DFT results

hybrid DFT (HSE06) run on CdS(11-20) slab in R3m, 10.3 Å thick finished: electron affinity = 3.98 eV; vs measured: CdS (P63mc): electron affinity 4.5 eV (approximate value)
hybrid DFT (HSE06) run on GaBNP in P3m1, neutral antisite B on the Ga sublattice, 36-atom supercell, elemental reference states (remark: doubtful: it includes the strain energy of another functional's geometry) finished: formation energy = 1.12 eV
HISS run on cubic V3Si, Ru atom occupying a vanadium lattice site, substitution level 1/24 finished: density of states within about 0.4 eV of the Fermi level = 0.710 states/eV per atom
SCAN+rVV10 run on Al3Sc2YN6 in P-3m1, neutral antisite Al on the Y sublattice, 48-atom supercell, elemental reference states (remark: doubtful: it includes the strain energy of another functional's geometry) finished: formation energy = 1.11 eV
DFT (PBEsol) run on AlLiSe2 in I-42d finished: lattice constant a = 5.855 Å, lattice constant c = 10.70 Å, density = 3.473 g/cm³, mean distance to the nearest neighbour = 2.432 Å, mean distance from Li to its 4 nearest neighbours = 2.536 Å
N12-SX run on BeNaP(1 0 0) slab in P4/nmm, 11.2 Å thick (remark: doubtful: it includes the strain energy of another functional's geometry) finished: surface energy = 0.68 J/m²
WC run on GaPt5As in P4/mmm, Sn atom occupying an As lattice site, substitution level 1/4 (remark: doubtful: it includes the strain energy of another functional's geometry) finished: substitution energy = 0.06 eV
DFT (PBEsol) run on Al4Hf2NbC6 in R-3m, Pb substituting for Al (4-fold site), 1 in 16 finished: density of states within about 0.4 eV of the Fermi level = 0.155 states/eV per atom
DFT (PBEsol) run on MgV5Ru6 in Immm finished: lowest optical phonon at the zone centre (negative if imaginary) = 95.35 cm⁻¹
DFT (PBEsol) run on Cu5V in P2/m finished: reflectance at 589 nm = 62.33 %, refractive index at 589 nm = 4.189, extinction coefficient at 589 nm = 4.189, refractive index at 193 nm = 1.145, extinction coefficient at 193 nm = 2.050
LAK run on In2SSe2, As atom occupying a Se lattice site (site 1 of 2) in a sheet, substitution level 1/8 (remark: doubtful) finished: ionization energy = 5.95 eV
DFT (r2SCAN) run on Al4NAs3 in C2, neutral As vacancy (site 2 of 2), 48-atom cell, from the pure elements (remark: doubtful: it includes the strain energy of another functional's geometry) finished: formation energy = 1.73 eV
HISS run on CoSb2O3Br2 in P-1, ultrathin sheet, 2 ML (remark: not the ground state) finished: electron affinity = 3.37 eV
PBEsol+DMFT run on rhombohedral CuLaO3 finished: largest lasting moment of a d shell in the paramagnet = 0.109 μB, largest instantaneous moment of a d shell = 0.941 μB
DFT (r2SCAN) run on MgCd3STe3 in R3m, neutral Mg vacancy, 32-atom cell finished: mean outward shift of the defect site's first shell of neighbours = -0.186 Å, largest shift of a host atom = 0.286 Å
r²SCAN+SOC run on Ga2InPt3La3 in Amm2 finished: formation energy = -1.09 eV per atom